First-principles data

At the transition-state theory on r2SCAN+rVV10 level, the reaction O-H* + HfCl4 → O-HfCl3* + HCl at a full inhibitor layer of trimethoxy(phenyl)silane (bound by SiPh(OMe)3 + H* → SiC8H11O2* + CH4O; 2.1 per nm²) on OH-terminated amorphous SiO2 (4.1 OH nm⁻²) (lateral cell area 1.45 nm², under 10 Pa of gas) (remark: not checked against measurements; one patch of a glass that a learned potential made; the slab has a lower form; with estimated vibrations) shows an Arrhenius activation energy of the reaction from the adsorbed state at 250 °C of 0.69 eV, a log10 of the prefactor of the reaction from the adsorbed state in s⁻¹ at 250 °C of 13.1, a log10(k/s⁻¹) from the adsorbed state at 250 °C of 6.4, a log10 k_r (reverse reaction, k_r in s⁻¹) at 250 °C of 10.4, an activation energy from the local Arrhenius slope for gaseous product desorption at 250 °C of 0.29 eV and a log10 of the product desorption prefactor in s⁻¹ (250 °C) of 15.6.

At the transition-state theory on ωB97M-V//r2SCAN+rVV10 level, the reaction Ru(tmm)(CO)3 → Ru(tmm)(CO)2* + CO (Ru(tmm)(CO)3 = tricarbonyl(trimethylenemethane)ruthenium) on β-Si3N4(0001) slab carrying 6.0 OH and 6.0 NH surface groups per nm² (lateral cell area 1.50 nm², under 10 Pa of gas) (remark: r2SCAN+rVV10 missed its lab check on sticking probabilities; the slab has a lower form; with estimated vibrations) shows an Arrhenius activation energy of the reaction from the adsorbed state at 250 °C of 1.73 eV, a log10(k/s⁻¹) from the adsorbed state at 250 °C of -3.3, a log10 k_r (reverse reaction, k_r in s⁻¹) at 250 °C of 6.3 and a log10 of the reactive sticking coefficient at 250 °C of -14.9.